First-principles data

Q: What does GGA-PBE give for As3Li4PZn4 in P-43m?
A: The density is 4.371 g/cm³, the mean distance to the nearest neighbour is 2.538 Å, the lattice constant a is 5.916 Å, the mean distance from P to its 8 nearest neighbours is 2.527 Å and the mean distance from As to its 8 nearest neighbours is 2.573 Å.

Task: estimate the GGA-PBEsol result for CdMg3S3Se3Zn2 in P31m.
Answer: density 3.841 g/cm³, mean distance to the nearest neighbour 2.410 Å, lattice constant a 7.031 Å, lattice constant c 6.555 Å, mean distance from Zn to its 4 nearest neighbours 2.409 Å and mean distance from Cd to its 4 nearest neighbours 2.601 Å

Q: What does rev-vdW-DF2 give for ordered CoBr2.5Cl0.5 in Amm2?
A: The density is 4.665 g/cm³, the mean distance to the nearest neighbour is 2.339 Å, the lattice constant a is 5.855 Å, the lattice constant b is 10.87 Å, the lattice constant c is 6.187 Å and the mean distance from Cl to its 2 nearest neighbours is 2.252 Å.

Q: What does GGA-PBEsol give for Ta2C (tantalum hemicarbide) in P-31m?
A: The density is 15.23 g/cm³, the mean distance to the nearest neighbour is 2.167 Å, the lattice constant a is 5.373 Å, the lattice constant c is 4.892 Å and the mean distance from C to its 6 nearest neighbours is 2.170 Å.
In experiments on Ta2C (hexagonal), the density is 14.9 g/cm³ (theoretical density).